Simulation summary

## In3Al2N2P3 [Imm2], (010) surface, 5.8 Å film
DFT-HSE06 results
ionisation energy: 5.14 eV

## (100) ordered Ga0.2Al0.8N surface [I-4, #82], 7.0 Å thick film
DFT-HSE06 results
ionisation energy: 6.45 eV

## (100) BaAgInP2 surface [C2/m, #12], 12.9 Å thick film
DFT-HSE06 results
ionisation energy: 3.84 eV

## (100) BeAg2SnS4 surface [I-4, #82], 11.3 Å thick film
DFT-HSE06 results
ionisation energy: 6.05 eV

## SnPt3S2Se6 [Pm, #6], two-dimensional structure, number of layers: 2
MS-B86bl results
remark: doubtful
ionisation energy: 5.59 eV

## (100) MgAg2GeTe4 surface [I-42m, #121], 15.8 Å thick film
WC results
ionisation energy: 5.46 eV

## (100) LaBiO2Te surface [I4mm, #107], 8.1 Å thick film
BEEF-vdW results
ionisation energy: 4.13 eV

## (110) Ra2CaSeO6 surface [Fm-3m, #225], 5.9 Å thick film
DFT-PBEsol results
ionisation energy: 4.69 eV

## Al2TeSe, sheet
HSE06@PBE results
ionisation energy: 5.64 eV

## ZnPSeS2, sheet
SCAN results
ionisation energy: 6.14 eV

## (110) CaSn2S3 surface [I4/mmm, #139], 8.6 Å thick film
rev-vdW-DF2 results
ionisation energy: 4.16 eV

## Ga6Te3SeS2 [Cm], sheet, 2 layers
HLE16 results
remark: doubtful
ionisation energy: 6.41 eV

## (110) zircon DyVO4 surface, 5.0 Å thick film
HSEsol results
ionisation energy: 8.58 eV

## (010) SrZn2F6 surface [C2/m, #12], 4.0 Å thick film
DFT-PBEsol results
ionisation energy: 7.82 eV

## BaPdS2 [Cmcm], (110) surface, 5.7 Å film
DFT-HSE06 results
ionisation energy: 4.20 eV

## (10-11) Li2CaAg2P2 surface [R-3m, #166], 7.3 Å thick film
HSE12 results
remark: doubtful: this k-mesh is coarse for a metal
ionisation energy: 3.74 eV

## TeSe2, sulfur-for-selenium substitution in a sheet, substitution level 1/24
DFT (LDA) results
ionisation energy: 5.28 eV

## (10-10) CdCo2F6 surface [P-31m, #162], 4.5 Å thick film
r2SCAN+rVV10 results
ionisation energy: 5.64 eV

## As5P [Aem2, #39], two-dimensional structure, 1L
DFT (LDA) results
remark: doubtful
ionisation energy: 3.88 eV

## InP [P42/mnm], (100) surface, 14.3 Å film
DFT-r2SCAN results
ionisation energy: 5.49 eV
experimental value: InP (F-43m): ionisation energy 5.65 eV ((100) face, cleaned and annealed surface, UV photoemission)

## (001) CsI4 surface [P21/c, #14], 20.4 Å thick film
TM results
ionisation energy: 5.46 eV

## Cs2HfCl4Br2 [C2/m], (100) surface, 12.7 Å film
HISS+SOC results
ionisation energy: 7.35 eV

## CdZn4S3Te2 [Imm2], (010) surface, 6.1 Å film
DFT-HSE06 results
ionisation energy: 5.27 eV

## CrClBr2 [C2/m, #12], two-dimensional structure, number of layers: 2
LAK results
ionisation energy: 7.16 eV